First-principles data

According to LDA, the Cd_Sb defect (8-fold site) in YbMnSb2 (space group P4/nmm) (substitution level 1/16) (remark: doubtful) has a substitution energy of 0.74 eV. At the HISS level, BaMgO2(100) surface (space group P4/nmm) (film thickness 9.8 Å) (remark: doubtful: it includes the strain energy of another functional's geometry) shows a surface energy of 1.01 J/m². At the PBEsol+DMFT level, a (10-11)-cut slab of Fe3AlGe (thickness ≈ 8 Å, indices referred to the ordered cell, In substituted for the outermost Al) shows a computed bandgap of 0.00 eV. At the WC level, Au5Zn4Al (space group P4/mmm) shows an electronic density of states near the Fermi level (within about 0.2 eV) of 0.239 states/eV per atom. According to optPBE-vdW, Sc2ZrS3 (space group P6_3/mmc) has an electronic density of states near the Fermi level (within about 0.4 eV) of 0.483 states/eV per atom. According to r2SCAN+D4, the (010) surface of CdZn3S2Se2 (space group Cm) (9.9 Å film) has a surface energy of 0.54 J/m². According to r2SCAN+SOC, a neutral Se interstitial in Pd3Se2 (space group R32) (45-atom cell) has an electronic density of states near the Fermi level (within about 0.4 eV) of 0.434 states/eV per atom. At the r²SCAN level, NaCaP(110) surface (space group F-43m) (film thickness 19.0 Å) shows a surface energy of 0.67 J/m². At the r²SCAN level, the (101) surface of Fe3Co2 (space group P4/mmm) (11.0 Å film) shows a surface energy of 2.97 J/m². According to HSE, InAl2GaP3Sb (space group Pm) has a mean atomic volume of 23.7 Å^3/atom. According to GGA-PBEsol, V4CrMn (space group P4/mmm) has an electronic density of states near the Fermi level (within about 0.4 eV) of 0.880 states/eV per atom. According to PBEsol+DMFT, the V_Y[0] defect in Y2CrAgC (space group P4/mmm) (30-atom simulation cell) has a largest screened d-shell local moment in the paramagnetic phase of 2.840 μ_B and an instantaneous d-shell moment (maximum over sites) of 3.198 μ_B. According to r2SCAN+SOC, Ti5In3 (space group P6_3/mcm) has an electronic density of states near the Fermi level (within about 0.4 eV) of 1.073 states/eV per atom. At the Stillinger-Weber (force field) level, HgZn2S2Se(11-20) surface (space group R3m) (film thickness 9.8 Å) shows a surface energy of 0.83 J/m². According to BEEF-vdW, N substituting for O in CuAuO2 (space group P63/mmc) (1 in 16) (remark: doubtful: it includes the strain energy of another functional's geometry) has a substitution energy of 2.84 eV. At the r2SCAN+D3(BJ)-ATM level, NiAs-type BaO shows a computed widest gap in the density of states around E_F of 2.904 eV and a computed ε(lowest unoccupied) − ε(highest occupied) of 2.904 eV. In the lab, BaO (NaCl structure, Fm-3m) shows a band gap of 3.98 eV (2 K, direct, at X). According to r²SCAN, the Fe_Mg defect in MgLa2InN (space group P4/mmm) (substitution level 1/6) has a substitution energy of 1.07 eV. According to MS-B86bl, Ir2Pt(100) surface (space group I4/mmm) (film thickness 8.2 Å) has a WF of 5.04 eV. At the PET-OMat-S (machine-learned potential) level, the Ga_Fe[0] defect in CrFe2GaC (space group P4/mmm) (supercell size: 30 atoms, reference: pure elements) shows an E_form of 1.78 eV. According to PBEsol+DMFT, Ga substituting for W (site 1 of 2) in W2MoVTe8 (space group Pmm2) (1 in 4) has a largest screened d-shell local moment in the paramagnetic phase of 1.286 μ_B and an instantaneous d-shell moment (maximum over sites) of 2.200 μ_B. At the BEEF-vdW level, Ti2CoIn(110) surface (space group C2/m) (film thickness 9.0 Å) shows a computed bandgap of 0.00 eV. According to LDA, SrInGeH (space group P3m1) has a computed widest gap in the density of states around E_F of 0.474 eV and a computed ε(lowest unoccupied) − ε(highest occupied) of 0.474 eV. At the r²SCAN level, ordered Ti2In0.5Ga0.5 (space group C2/m) shows a minimum interatomic distance of 2.760 Å. At the r²SCAN level, Ti3Ru4Al (space group I4/mmm) shows a ΔH_f of -0.87 eV per atom.